First-principles data

When the complex formed by a La atom occupying an Al lattice site and a H interstitial in alpha-aluminum oxide (charge -1, atom: Al with 6 O at 1.74 to 2.14 Å, 3.4 Å from the defect) is calculated with HSE06 ΔSCF on r2SCAN geometries (remark: such values missed their lab check, which had only other elements), the Al 2p core-level binding energy shift from the defect-free crystal is -0.68 eV.